formula; case; method; remark; r(O-Al) [Å]
a-Al2O3 (7.2 F/nm²); "surface O atom (bonded to 2 Al; 4.2 Å below the adsorbate-free surface's top heavy atom) beside intact adsorbed ZrCl4, adsorbed at an areal density of 0.90/nm²"; r²SCAN+rVV10; "one small patch, and a learned potential made the glass; the surface is metastable, as it has a lower form; a bond of the surface opens"; 1.79